OPYZn (space group R-3m, #166), n-type conduction
functional: r²SCAN + SOC
Seebeck coefficient at 600 K (doping 1e+18 per cm³): -703 μV/K
Seebeck coefficient at 600 K (doping 1e+19 per cm³): -505 μV/K
Seebeck coefficient at 600 K (doping 1e+20 per cm³): -308 μV/K
Seebeck coefficient at 600 K (doping 1e+21 per cm³): -124 μV/K

Cs2LiVO4 (space group Cmc21)
functional: r2SCAN
strongest infrared line: 813 cm-1
strongest infrared line's intensity: 1006 km/mol
total infrared intensity: 3891 km/mol
highest polar longitudinal frequency: 887 cm-1